H-atom loss on electron ionization of gaseous IrH(PF3) (products: Ir(PF3)⁺ + H + 2 e⁻) was studied in PBE0-D3(BJ)//ωB97X-D3(BJ) (remark: not checked against measurements; includes a large, rough spin-orbit shift), where its reaction threshold energy from thermochemistry at 0 K equals 10.92 eV.
the gas-phase dissociative electron attachment e⁻ + HfHCl → HfCl⁻ + H was studied in B2GP-PLYP-D3(BJ)//ωB97X-D3(BJ) (remark: not checked against measurements), where its reaction threshold energy from thermochemistry at 0 K equals 2.42 eV.